Calculated properties

compound & case & theory & remark & result \\
\hline
amorphous Ru$_{50}$Zr$_{50}$ with one Zr atom replaced by Si & averaged over sites & PBEsol on r2SCAN geometries & not checked against measurements; a learned potential made the glass; only 1 site gave a value & substitution energy (against bulk Si and bulk Zr) 0.25 eV \\
one N-for-Sc substitution 4.8 Å deep in ScSi(010) with Sc termination & axis convention c < a < b, N does not stay on the substitutional site & BEEF-vdW on rescaled rev-vdW-DF2 geometries & the same calculation in rev-vdW-DF2 missed its lab check on pure metals; run without spin, though it may be magnetic; metastable, as the impurity lies lower away from the site & substitution energy (N taken from gaseous NH3 minus 3/2 H2, Sc returned to solid Sc) 3.76 eV \\